Calculated properties

monoclinic K₂Pt(NO₂)₄Cl₂ (space group P2₁/c, no. 14) | r2SCAN | Cl 3p electron count per atom (filled states) 5.5 | occupied Cl 3p band center relative to the valence band maximum -1.78 eV | O 2p electron count per atom (filled states) 4.4 | occupied O 2p band center relative to the valence band maximum -3.66 eV
monoclinic molybdenum(III) sulfide (space group P2₁/m, no. 11) | r2SCAN | Mo 4d electron count per atom (filled states) 5.2 | centroid of the occupied Mo 4d PDOS (E_F = 0) -3.59 eV | S 3p electron count per atom (filled states) 4.3 | centroid of the occupied S 3p PDOS (E_F = 0) -4.75 eV